Computed values

compound & system & functional & remark & result \\
\hline
reaction Rh(acac)(cod)* → Rh(cod)* + acac* on Rh(211) precovered with 11.2 B per nm² & 1.78 nm² cell, acac: acetylacetonate, cod: 1,5-cyclooctadiene & harmonic transition-state theory on RPBE//rev-vdW-DF2 & the surface itself rearranges; may be too fast, as any rise to the separated fragments isn't counted; the reactant is unbound in this method, so this means little & log10 of the forward rate constant in s⁻¹ (200 °C) 10.6; log10 of the forward rate constant in s⁻¹ (300 °C) 11.1; log10 of the forward rate constant in s⁻¹ (400 °C) 11.4 \\
elementary step IrF$_{6}$* + H* ⟶ IrF$_{5}$* + HF* on H-precovered Ir(211) at 5.5 H per nm² & A = 1.09 nm² & harmonic transition-state theory on optB88-vdW//rev-vdW-DF2 & the same calculation in rev-vdW-DF2 missed its lab check on clean surfaces' barriers; only an estimate, as no saddle converged; may be too fast, as any rise to the separated fragments isn't counted & log10 of the forward rate constant in s⁻¹ (200 °C, per site at unit coverages) 4.7; log10 of the forward rate constant in s⁻¹ (300 °C, per site at unit coverages) 6.3; log10 of the forward rate constant in s⁻¹ (400 °C, per site at unit coverages) 7.4 \\